Within r2SCAN, AgCo2CrSe4 (space group C2/m) is found to have a maximum atomic magnetic moment μ_max of 2.90 Bohr magnetons, a magnetisation μ_0M of 0.00 T and an E(lowest non-FM order) − E(FM) of -72 meV per magnetic atom.

Within r2SCAN, Ti6AlGe (space group P4/mmm) is found to have a heat of formation of -0.33 eV per atom.

Within r2SCAN, Na2Mn(SO4)F2 (space group C2/c) (element: Na) is found to have an energy relative to competing phases after complete removal of sodium of 86 meV/atom.

Sr2CoMnO6 (space group I4/mmm) was studied in r²SCAN+U, where its maximum atomic magnetic moment μ_max equals 2.75 Bohr magnetons, its magnetisation μ_0M equals 0.71 T, its magnitude of the spin polarization at the Fermi level equals 36 % and its E(lowest non-FM order) − E(FM) equals 32 meV per magnetic atom.

LaCo2Zn2 (space group I4/mmm) was studied in PBE, where its heat of formation equals -0.13 eV per atom.

MnI2·2H2O (space group Imm2) was studied in r²SCAN+rVV10, where its volumetric mass density equals 3.66 g/cm3, its signed distance to the hull of all other phases (positive above) equals 14 meV/atom and its cohesive energy E_c equals 3.35 eV per atom.

Within vdW-DF-cx, TlAu3Se2 (space group P-3m1) is found to have a heat of formation of -0.04 eV per atom.

Within r²SCAN+U, NaFeZr2F11 (space group C2/m) (remark: the magnetic order is undecided) is found to have a magnetic moment per atom of 0.00 Bohr magnetons per atom.

Within an optimally tuned hybrid with spin-orbit coupling, spinel Lu2MgSe4 is found to have a calculated VBM–CBM gap of 2.78 eV.

Within HSE06, Si4P3H7 (space group R3) is found to have a calculated smallest valence-to-conduction band separation at the same k-point of 3.98 eV.

Within r²SCAN+rVV10, Rb2CrVCl6 (space group I4/mmm) is found to have an atomic volume of 24.5 Å^3/atom.

BaSrOSe (space group P4/nmm) was studied in r2SCAN, where its magnetic moment per atom equals 0.00 Bohr magnetons per atom.

Within r2SCAN, CsIn5S8 (space group C2/m) is found to have an atomic volume of 24.4 Å^3/atom.

Within HSE06, Rb3Mg2HgBi3 (space group Cmme) is found to have a calculated VBM–CBM gap of 0.25 eV.

Ca2Pt2Ag (space group Immm) was studied in r2SCAN, where its heat of formation equals -0.82 eV per atom.

Within HSE06, BaPa2O6 (space group Fm-3m) is found to have a calculated VBM–CBM gap of 4.91 eV.

Within r2SCAN, Sr2EuSbO6 (space group Fm-3m) is found to have a heat of formation of -2.67 eV per atom.

Within r2SCAN, Mn6O7 (space group P-1) is found to have a maximum atomic magnetic moment μ_max of 4.05 Bohr magnetons, a magnetisation μ_0M of 0.00 T and an E(lowest non-FM order) − E(FM) of -69 meV per magnetic atom.

Within diffusion Monte Carlo on cohesion (with LDA's fixed nodes), BeSiN2 (beryllium silicon nitride) (space group Pmc21) is found to have a DMC cohesive energy of 5.87 eV per atom.

Within an optimally tuned hybrid (PBE-based, with a spin-orbit correction), defect chalcopyrite cadmium thiogallate is found to have a calculated difference between the minimum direct gap and the fundamental gap with the optimally tuned hybrid functional of 0.00 eV.

Within r2SCAN, BaPdS2 (space group Cmcm) is found to have a heat of formation of -1.45 eV per atom.

CePtIn2 (space group Cmcm) was studied in PBE, where its maximum atomic magnetic moment μ_max equals 0.79 Bohr magnetons, its magnetisation μ_0M equals 0.00 T, its magnitude of the spin polarization at the Fermi level equals 0.0 % and its E(lowest non-FM order) − E(FM) equals -5 meV per magnetic atom.

Rb2PdI3Cl (space group Amm2) was studied in r²SCAN+rVV10, where its heat of formation equals -1.22 eV per atom.

Within r2SCAN, RhSn (space group P63/mmc) is found to have a calculated VBM–CBM gap of 0.00 eV.

BeB2 (beryllium diboride) (space group F-43m) was studied in diffusion Monte Carlo on cohesion (with LDA's fixed nodes, against r²SCAN+rVV10), where its cohesive energy correction ΔE_coh from diffusion quantum Monte Carlo equals -0.43 eV per atom.

Ca3RhO6 (space group R-3c) was studied in r2SCAN, where its atomic volume equals 13.2 Å^3/atom.

Ca2LuF7 (space group C2/c) was studied in r2SCAN, where its heat of formation equals -4.25 eV per atom.

Within r2SCAN, AgPbI3 (space group C2/m) is found to have a calculated VBM–CBM gap of 2.50 eV.

Within r²SCAN+U, Cs2MnBr4F2 (space group C2/m) is found to have a maximum atomic magnetic moment μ_max of 2.82 Bohr magnetons, a magnetisation μ_0M of 0.00 T and an E(lowest non-FM order) − E(FM) of -4 meV per magnetic atom.

CaPbLu2O5 (space group Cmcm) was studied in DD-r²SCANH with spin-orbit coupling, where its calculated VBM–CBM gap equals 4.45 eV.

Within r2SCAN, Hf2Pd (space group I4/mmm) is found to have a bulk modulus of 144 GPa.

Within r2SCAN, NiCoF4 (space group P21/c) is found to have a magnetic moment per atom of 0.00 Bohr magnetons per atom.